First-principles data

| Crystal | Symmetry | System | Functional | Remark | Result |
|---|---|---|---|---|---|
| aqueous-phase scission of the hafnium–oxygen bond in HfF3-OHf(OH)3 (a molecular model for HfO2) by the HF2⁻ ion | - | extra explicit waters: 3, etchant: 1 M, path: new group binds to the metal first | LC-ωPBE-D3(BJ)/SMD//B3LYP-D4 | this method missed its lab check; includes the metal's uptake of water; the metal may hold too few waters; forms with a further bridge, which can be much lower, were left out | ΔG of the product complex vs. separated reactants (25 °C) -184.4 kJ mol⁻¹ |
| α-aluminum oxide | - | defect pair of a vacancy on the O sublattice and C substituting for O, net spin moment: 1 μB for charge -1, 0 μB for charge -2, metastable defect configuration for charge -1 | DD-r2SCAN | such values missed their lab check | vertical emission energy for recombination of a conduction band electron with the defect in charge state -1 2.61 eV; E_abs for electron photoemission to the conduction band from q = -2 (vertical) 5.49 eV; vertical emission energy for radiative hole capture at charge state -2 4.66 eV; Franck-Condon photoionization energy for hole release from charge -1 7.54 eV |
| SiO2 (amorphous, OH surface density 4.1/nm²) | - | etch step (*O)2SiCl2 + HCl(g) + H2O(g) → (*O)SiCl3 + *OH + H2O(g) (HCl breaking the Si-O back bond, with H2O as the proton's relay; once the site has reacted with 1 HCl), Si site with initial bond lengths Si-O 1.60, 1.61 Å and Si-Cl 2.02, 2.04 Å, breaking the 1.61 Å bond, 1.45 nm² cell | rev-vdW-DF2//r2SCAN+rVV10 | r2SCAN+rVV10 missed its lab check on barriers; a proton is already shared or passed in the adsorbed state; one patch of a glass that a learned potential made; one site of one small amorphous model; the surface is metastable, as it has a lower form | E(TS) − E(adsorbed reactants) 0.91 eV; max(E_later − E_earlier) over all pairs of states on the reaction pathway, desorption included 1.04 eV |
| bare monoclinic ZrO2(-111) | - | C atom (bonded to 4 F) of intact adsorbed CF4, coverage 0.75 per nm² | r2SCAN+rVV10 | - | length of the shortest carbon–fluorine bond 1.31 Å; d_max(C–F) 1.34 Å; height above the topmost non-hydrogen atom of the adsorbate-free surface 2.1 Å |
| amorphous In-Ga oxide (In:Ga = 2:1) | - | In atom (bonded to 6 O at 2.07 to 2.35 Å), defect-free, quenched sample 4 | LAK on r2SCAN geometries | such values missed their lab check, which had only other elements; a learned potential made the glass | nuclear quadrupole interaction constant C_Q(¹¹⁵In) 224 MHz |
| polar orthorhombic (Pca21) HfO2 with La on 6.25% of the cation sites and compensating vacancies on 1.56% of the O sites | - | (001) film, +1% biaxial strain, Hf30La2O63 SQS cell, homogeneous polarization switching via Pbcm with O crossing the cation planes | r2SCAN+rVV10 | this method missed its lab check; real films switch at far lower fields | homogeneous-switching coercive field from the path's steepest slope, forward 17.3 MV/cm; backward intrinsic coercive field (maximum-slope estimate from the switching path) 17.1 MV/cm |
| H-terminated Si0.5Ge0.5(100)-(2×1) with one H per dimer atom | - | etch step (*Ge)SiH3 + *Ge-H → *Ge + *Ge + SiH4(g) (SiH4 leaving, with a neighbour's H; once the site has reacted with 2 H2), Si site with initial Si-H bond lengths of 1.48, 1.48 and 1.49 Å and Si-Ge of 2.39 Å, cleavage of the 2.39 Å bond, 1.22 nm² surface cell | HSE06-D3(BJ)//r2SCAN+rVV10 with a ωB97M-V cluster correction | not checked against measurements; may include the relief of strain in an etched pit; one random arrangement of the alloy | reaction energy, products adsorbed (before desorption) 1.09 eV |
| HfO2 | Pca21 | W on Hf's site, charge -2, spin 1, about C1 symmetry, nucleus: O with 3 Hf at 2.12 to 2.24 Å and 1 W at 2.20 Å, 2.2 Å from the atom with the most spin | r2SCAN on HSE06 geometries | this charge is never the stable one; the electron may be partly the host's own | ¹⁷O nuclear quadrupole coupling e²Qq/h 1.40 MHz; ∫(ρ↑ − ρ↓) dV over the atom's Voronoi cell 0.074 electrons |
| InGaZnO4 (amorphous) | - | Ga atom (bonded to 4 O; to 5 O without the defect; 3.93 Å from the defect) at an O vacancy with one H 2.3 Å away (charge -1; as H on metal; the missing O was bonded to 3 In and 1 Ga; the metals nearest to the vacant site are In at 1.9 Å, In at 1.9 Å, Ga at 2.1 Å, In at 2.6 Å and Ga at 3.6 Å) | HSE06 on r2SCAN geometries | such values missed their lab check; a learned potential made the glass; it may ionize in a larger cell; metals trap two of the electrons, and in HSE06 such forms are almost never as stable as charge +1 | ⁷¹Ga quadrupolar coupling constant C_Q 20.1 MHz |
| acac ligand detachment from Ru(acac)3* to give Ru(acac)2* + acac* on Ru(10-15) with Al preadsorbed at 5.9 × 10¹⁴ atoms/cm² | - | 1.69 nm² cell, acac: acetylacetonate | harmonic transition-state theory on RPBE//rev-vdW-DF2 | a lower path, on which other bonds change too, may exist; may be too fast, as any rise to the separated fragments isn't counted; the reactant is unbound in this method, so this means little | log10 of the forward rate constant in s⁻¹ at 200 °C -4.3; log10 of the forward rate constant in s⁻¹ at 300 °C -1.2; log10 of the forward rate constant in s⁻¹ at 400 °C 1.1 |
| single ZrOF2 sheet adopting the NbOI2 crystal structure | - | structure relaxed starting from a polar configuration | LDA | not checked against measurements; it has no polar well | calculated energy band gap 3.4 eV |
| bare (111)-oriented rhodium surface | - | P atom (bonded to 3 Cl, and to Rh of the surface) of intact adsorbed PCl3, adsorbate coverage of 1.01 per nm² | PBEsol ΔSCF on r2SCAN+rVV10 geometries | its lab check passed, but had no case like this; at best metastable, as a reacted form is lower | binding energy of the P 2p3/2 photoemission line (zero at the Fermi level, calibrated using one measured line) 131.87 eV |
| F-43m InSb host with tin incorporated at 3.12% of the antimony lattice positions (4.5×10²⁰ cm⁻³) | - | periodic doping, neutral charge state, lattice vectors held at pristine r2SCAN+rVV10 values, SOC off | r2SCAN | not checked against measurements | EV(doped) − EV(undoped) with the host cores aligned 0.088 eV; band-unfolding weight of the VBM state 96 %; Sn share of the VB edge 4.3 %; shift of the conduction band minimum on doping, referenced to the host atomic cores 0.065 eV; unfolded weight at the conduction band edge Ec 99 %; fraction of the conduction band edge state on tin 1.1 % |
| amorphous Ga-Zn-O with Ga:Zn = 5:1 | - | Zn atom (bonded to 4 O; 2.76 Å from the defect) at interstitial H (charge -1; as H on metal; nearest metals Ga at 1.6 Å, Zn at 2.2 Å, Zn at 2.8 Å, Ga at 2.9 Å and Ga at 3.0 Å) | r2SCAN | such values missed their lab check; a learned potential made the glass; usually not the lowest form at this charge | ⁶⁷Zn NMR quadrupolar coupling parameter C_Q 21.2 MHz; asymmetry parameter η of the electric field gradient tensor 0.05 |
| initially bare Ag(111), after adsorbing 13.9 S per nm² | - | 0.86 nm² cell | r2SCAN+rVV10 | a rebuilt layer, which a real surface needn't reach; from a provisional projection | pre-modification mean ICOHP of intact back bonds to Ag for lifted surface Ag coordinated by 2 added S -0.60 eV; bond-averaged ICOHP of the back bonds to Ag left intact by the modification (modified surface, outwardly displaced surface Ag bound to 2 added S) -0.42 eV |
| amorphous In-Ga-Zn oxide (In:Ga:Zn = 1:1:4) | - | O atom (bonded to 1 In, 1 Ga and 2 Zn at 1.86 to 2.40 Å), defect-free, quenched sample 6 | r2SCAN with semicore states | such values missed their lab check; a learned potential made the glass | ¹⁷O QCC (C_Q) -3.31 MHz |